crystal; symmetry; case; theory; remark; formation energy [eV]
AgIn2Ga9; P4/mmm, No. 123; neutral Ga-site vacancy (site 2 of 4), pure-element reservoirs, 24-atom supercell; DFT (r2SCAN); -; -0.2
PtPdSn4; P4/mmm, No. 123; neutral Sn-site vacancy, pure-element reservoirs, 24-atom supercell; DFT (r2SCAN); -; 0.8
LaMn4Se8; R-3m, No. 166; neutral Se-site vacancy (site 1 of 2), pure-element reservoirs, 26-atom supercell; MACE-MPA-0 (machine-learned potential); -; 1.0
Hf2Zr2NbS10; P3m1, No. 156; neutral S-site vacancy (site 1 of 10), pure-element reservoirs, 45-atom supercell; rVV10; -; 3.6
ScHfAl4; F-43m; neutral Hf vacancy, 48-atom cell, from the pure elements; AM05; doubtful: it includes the strain energy of another functional's geometry; 2.9
Ti6WIr5; Cmmm, No. 65; neutral Ir-site vacancy (site 1 of 3), pure-element reservoirs, 36-atom supercell; DFT (LDA); doubtful: it includes the strain energy of another functional's geometry; 2.6
BaAg2AlSe4; I222, No. 23; neutral Ag antisite on the Al site, pure-element reservoirs, 32-atom supercell; DFT (r2SCAN); -; 3.8
Sc7CoCl12; R-3, No. 148; neutral Co antisite on the Cl site (site 1 of 2), pure-element reservoirs, 40-atom supercell; MACE-MPA-0 (machine-learned potential); -; 5.6
Sc3In3Al2N8; P3m1; neutral Sc vacancy, 32-atom cell, from the pure elements; hybrid DFT (HSE06); doubtful: it includes the strain energy of another functional's geometry; 9.8
Cu5AsSe6; C2/m, No. 12; neutral Se-site vacancy (site 2 of 2), pure-element reservoirs, 36-atom supercell; DFT (r2SCAN); -; 0.9
Ta4Mo3Ir; Pmmm; neutral Ir vacancy, 32-atom cell, from the pure elements; DFT (PBEsol); -; 3.4
LaCuO3; P2_1/c, No. 14; neutral La-site vacancy, pure-element reservoirs, 40-atom supercell; PBEsol+D3; doubtful: it includes the strain energy of another functional's geometry; 12.7
Ni2Zr3Ge4; C2/m, No. 12; neutral Zr-site vacancy (8-fold site), pure-element reservoirs, 27-atom supercell; hybrid DFT (HSE06); doubtful: it includes the strain energy of another functional's geometry; 2.8
ZrTiNbN3; I4mm, No. 107; neutral Nb antisite on the Zr site, pure-element reservoirs, 30-atom supercell; PET-OMat-S (machine-learned potential); -; 1.6
Yb3Pd4; R-3, No. 148; neutral Pd-site vacancy (site 1 of 3), in the palladium-rich limit, using a cell of 28 atoms; DFT (LDA); doubtful: it includes the strain energy of another functional's geometry; 1.5
RbKCa2Sb2; P4mm; neutral Rb vacancy, 24-atom cell, from the pure elements; DFT (PBEsol); doubtful; 2.3